Calculated properties

pristine anatase TiO2(101), ordered monolayer of the thiol C6H5F9S (R-SH → RS* + H*, R = 1H,1H,2H,2H-perfluorohexyl, H* on a surface anion), areal density 2.58 nm⁻², 1-molecule supercell; optB88-vdW on rev-vdW-DF2 geometries (remark: not checked against measurements; protons moved, so the layer isn't quite the equation's product); SAM formation energy per molecule vs the unfunctionalized surface and gas-phase precursor (negative if exothermic): -1.61 eV
bare Pt(111), ordered monolayer of the amine C4H11N (R-NH2 → RNH2*, R = butyl), 4.28 molecules per nm², 2 per cell; r²SCAN+rVV10 on rev-vdW-DF2 geometries (remark: not checked against measurements); SAM formation energy per molecule vs the unfunctionalized surface and gas-phase precursor (negative if exothermic): -1.42 eV; φ (uncoated substrate): 5.84 eV
bare (10-10)-oriented GaN surface, ordered monolayer of the phosphonic acid C11H23O3P (R-PO(OH)2 → RPO3H* + H*, R = undec-10-enyl, H* on a surface anion), areal density 3.04 nm⁻², 1-molecule supercell; BEEF-vdW on rev-vdW-DF2 geometries (remark: not checked against measurements; protons moved, so the layer isn't quite the equation's product); SAM formation energy per molecule vs the unfunctionalized surface and gas-phase precursor (negative if exothermic): -5.39 eV
bare tetragonal SrTiO3(001), SrO-ended, ordered monolayer of the sulfonic acid C8H18O3S (R-SO3H → RSO3* + H*, R = octyl, H* on a surface anion), areal density 2.2 nm⁻², 2-molecule supercell; rev-vdW-DF2 (remark: not checked against measurements); SAM formation energy per molecule vs the unfunctionalized surface and gas-phase precursor (negative if exothermic): -3.46 eV; reaction energy per unit area relative to the uncoated surface and gas-phase molecules (negative = favorable): -7.6 eV/nm²